Simulation summary

With HSE06 on r2SCAN geometries, we obtain for an O atom (neighbours Ga at 1.83 Å (which has 3 O), Zn at 1.99 Å (4 O), In at 2.11 Å (5 O); 2.91 Å from the defect) at an O vacancy (charge +1; the missing O was bonded to 1 In, 1 Ga and 2 Zn; nearest metals Ga at 1.9 Å, Zn at 2.0 Å, Zn at 2.3 Å, In at 2.5 Å and Zn at 3.0 Å) in amorphous InGaZnO4 quenched at 3 K/ps (remark: not checked against measurements; a learned potential made the glass; this form is never the stable one in HSE06) an isotropic ¹⁷O hyperfine coupling of -63.1 MHz, a principal ¹⁷O hyperfine value (smallest in size) of -49.0 MHz, a principal ¹⁷O hyperfine value (middle in size) of -49.7 MHz and a principal ¹⁷O hyperfine value (largest in size) of -90.6 MHz.